First-principles data

We ran rev-vdW-DF2 on the transition state for N penetration into the Al-terminated RuAl(100) surface (N overlayer of 5.6 nm⁻² (4/cell), least-bound adatom between its lowest-energy sites at depth ≤ 2.15 Å and at 2.15–4.3 Å, the rest remaining on the surface) and found that its N height above the topmost atoms of the clean surface is -4.74 Å, its shortest N–Al distance is 1.80 Å, its shortest N–Ru distance is 1.84 Å, its d(N–N) to the nearest other atom of the adlayer is 5.80 Å and its net charge on nitrogen (Bader partitioning) is -1.40 e.